crystal & symmetry & case & theory & remark & result \\
\hline
(0001)-oriented hexagonal La$_2$O$_3$ with a hydroxylated surface carrying 10.0 OH sites per nm² & - & N atom (in C4H13N2OZr; bonded to 2 C and Zr; accepting an H bond from O; one of 2 alike) of the adsorbed product of the step O-Zr(NMe2)3* + H2O → O-Zr(NMe2)2(OH)* + HNMe2 (earlier: Zr(NMe2)4 binds at O-H and loses NMe2 as HNMe2), coverage 0.83 per nm² & r²SCAN ΔSCF on r²SCAN+rVV10 geometries & not checked against measurements; one of several forms of this termination; the surface is metastable, as it has a lower form; the product may have lower forms; a little less sure, as it converged slowly & N 1s XPS chemical shift referenced to nitrogen bonded to 2 C and Zr in gaseous tetrakis(dimethylamido)zirconium(IV) -1.97 eV; screening contribution to the N 1s binding-energy shift relative to N bonded to 2 C and Zr in tetrakis(dimethylamido)zirconium vapour -0.78 eV \\
O vacancy occupied by a single H atom in amorphous In-Ga-Sn-O (In:Ga:Sn = 4:1:1) & - & mean over sites & DD-PBE0 & a learned potential made the glass; not checked against measurements; leaves out levels buried in the valence band, so may be too shallow; some of its traps are shallow in r2SCAN, and may ionise in a larger cell & filled Kohn-Sham defect level relative to the conduction band minimum, charge -1 -1.36 eV \\
adsorbate-free m-HfO$_2$($\bar{1}$11) & - & etch step *HfBr + HBr(g) → *HfBr-Br + H (on 1 O), where Br is shared with Hf (HBr splitting its H-Br bond; once the site has reacted with 1 HBr), 1.31 nm² cell & rev-vdW-DF2//r²SCAN+rVV10 & not checked against measurements; the saddle may be that of another motion & forward activation barrier from an intermediate state 0.37 eV; transition-state energy relative to the separated reactants -0.33 eV \\
amorphous In-Ga-O with In:Ga = 3:1 & - & O atom (neighbours Ga at 1.91 Å (which has 4 O), In at 2.21 Å (6 O), In at 2.21 Å (5 O), In at 2.25 Å (5 O)), defect-free, quenched sample 8, 1 eV broadening, energy scale calibrated to ZnO's measured peak & r²SCAN with a full core hole & such values missed their lab check; a learned potential made the glass & O K-edge XANES onset energy at σ = 0.25 Mb 531.92 eV; intensity-weighted mean energy of the O K-edge absorption (528–548 eV) 538.50 eV; energy of the 1st of 2 peaks in the oxygen K-edge X-ray absorption spectrum 534.6 eV; photon energy of O K-edge absorption peak 2 of 2 538.6 eV \\
alpha-GaN & - & Li-S pair (Li$_\text{Ga}$–S$_\text{N}$), in its lowest form at each charge & DFT-r2SCAN & not checked against measurements & P$_{min}$ (q = 0), lowest principal value of the elastic dipole tensor P$_{ij}$ (P > 0 for expansion) 11.5 eV; second-largest principal component of the elastic dipole tensor for charge state 0 (positive if the defect expands the lattice) 13.1 eV; largest eigenvalue of the defect force-dipole tensor at charge 0 (positive when the defect expands the lattice) 16.1 eV \\
adsorbate-free β-Si$_3$N$_4$(10$\bar{1}$0) & - & surface Si atom (bonded to 3 N, and to Br of the adsorbate; 0.4 Å above the adsorbate-free surface's top heavy atom) beside reacted HBr (split into Br (on Si) and H (on N)), coverage 0.76 per nm² & r²SCAN ΔSCF on r²SCAN+rVV10 geometries & its lab check passed, but had no case like this; other products may be lower & BE(Si 2p3/2) relative to E$_{vac}$ of the surface prior to adsorption (single-line experimental calibration) 108.01 eV; Si 2p3/2 core-level shift with respect to the substrate line 0.62 eV; Si 2p3/2 core-level shift excluding final-state screening, relative to the same line of the substrate 0.59 eV; final-state component of the Si 2p3/2 CLS (referenced to the substrate line) 0.03 eV \\
one-layer-thick 2D WS$_2$ & - & one impact of a neutral 25 eV H atom, incident along the normal, on a line that passes 0.49 Å from S at the top and 1.42 Å from W 1.6 Å below the top, slab at 0 K, depths below the host's highest atom, negative above it & r²SCAN molecular dynamics & the pseudopotentials make the closest collision's repulsion too low; one trajectory, not a mean & net potential-energy increase ΔE$_p$ after 0.1 fs -0.03 eV; net potential-energy increase ΔE$_p$ after 1 fs -0.04 eV; net potential-energy increase ΔE$_p$ after 2 fs -0.04 eV; net potential-energy increase ΔE$_p$ after 2.9 fs 0.64 eV; net potential-energy increase ΔE$_p$ after 4.1 fs 12.33 eV; net potential-energy increase ΔE$_p$ after 5.2 fs 0.71 eV \\
clean Si(100)-p(2×2) with buckled dimers & - & one impact of a neutral 25 eV Kr atom, incident along the normal, on a line that passes 1.79 Å from Si at the top and 0.84 Å from Si 1.4 Å below the top, slab at 0 K, depths below the host's highest atom, negative above it & r²SCAN molecular dynamics & one trajectory, not a mean & nearest-neighbor distance of the projectile at t = 1.3 fs 3.89 Å; nearest-neighbor distance of the projectile at t = 9.8 fs 3.33 Å; nearest-neighbor distance of the projectile at t = 18.5 fs 2.82 Å; nearest-neighbor distance of the projectile at t = 27.2 fs 2.42 Å; nearest-neighbor distance of the projectile at t = 36.3 fs 2.22 Å; nearest-neighbor distance of the projectile at t = 46.3 fs 2.07 Å \\
adsorbed N$_2$H$_4$ on Rh(111) with preadsorbed F at 11.9 atoms/nm² & - & 1.01 nm² cell & rev-vdW-DF2 & - & d(N_ads–Rh_surf), shortest 2.09 Å; longest N-H bond length in the adsorbate 1.04 Å; intramolecular N–N bond length of the adsorbed species 1.44 Å \\
bare Au(111) surface & - & ordered monolayer of the carboxylic acid C13H10O2 (R-COOH → RCOO* + ½ H2, R = biphenyl-4-yl), 4.58 molecules per nm², 2 per cell & r²SCAN+rVV10 on rev-vdW-DF2 geometries & not checked against measurements; without the herringbone reconstruction & energy of reaction per attached molecule starting from the unfunctionalised substrate and the gas (negative if downhill) -0.55 eV; WF of the uncoated surface 5.28 eV \\
amorphous In-Zn-O with In:Zn = 2:1 & - & O atom (bonded to 2 In and 2 Zn; 3.64 Å from the defect) at interstitial H (charge -1; as H on metal; nearest metals In at 1.9 Å, In at 2.0 Å, Zn at 2.5 Å, Zn at 2.8 Å and In at 3.0 Å) & DFT-r2SCAN & such values missed their lab check; a learned potential made the glass; usually not the lowest form at this charge & electric quadrupole coupling constant C_Q of the O-17 nucleus -1.89 MHz; η (EFG) 0.34 \\
B1 PbSe & - & C on the Pb site & DD-RSH-CAM & a lower state may be missing; spin-orbit coupling matters here, and is left out; this method missed its lab check & (2+/+) double donor level above the valence band 0.43 eV; (2+/+) double donor level below the conduction band 0.10 eV \\
unmodified ZrO$_2$(001) in the monoclinic phase & - & ordered monolayer of the amine C8H19N (R-NH2 → RNH2*, R = octyl) & BEEF-vdW on rev-vdW-DF2 geometries & this kind of calculation missed its lab check; at one density or more, includes a rearrangement of the surface & optimal packing density in terms of energy per molecule, comparing 2.48 and 3.73 2.48 molecules/nm² \\
orthorhombic (Pca2_1) Hf$_{0.5}$Zr$_{0.5}$O$_2$(001) ferroelectric capacitor with Ti-terminated TiB$_2$(0001) electrodes at zero bias & - & 8 cation planes thick, ordered alloy, AlB2-type TiB2 strained to fit the film, abrupt single-domain model, polarization counted from cubic fluorite & PBEsol on r²SCAN+rVV10 geometries & the same calculation in HSE06 missed its lab check; a band edge is near the Fermi level in r2SCAN+rVV10, so carriers may spill into the film; electrons in the film probably pin an interface's barrier & E$_C$ − E$_F$ at the interface that the polarisation points towards 0.15 eV \\
Ni3Si & Pm-3m & Y on Ni's site & DFT-r2SCAN & not checked against measurements & defect formation energy of dissolved Y, chemical potentials fixed by bulk Y and bulk Ni 2.50 eV \\
hydroxylated α-cristobalite SiO$_2$(101) with 4.9 single silanols per nm² & - & reaction O-SiMe2Cl* + O3 → O-SiMeCl(OOOMe)* (oxidant's insertion; following O-H* + SiMe2Cl2 → O-SiMe2Cl* + HCl; the grafted Si is bonded to one O of the surface), 1.63 nm² cell & transition-state theory on HSE06-D3(BJ)//r²SCAN+rVV10 & not checked against measurements; one determinant describes ozone poorly & log10(rate/s⁻¹) per free site from the gas at 1 Torr, 100 °C -14.5; log10(rate/s⁻¹) per free site from the gas at 1 Torr, 200 °C -11.2; log10(rate/s⁻¹) per free site from the gas at 1 Torr, 300 °C -9.0; log10(rate/s⁻¹) per free site from the gas at 1 Torr, 400 °C -7.4 \\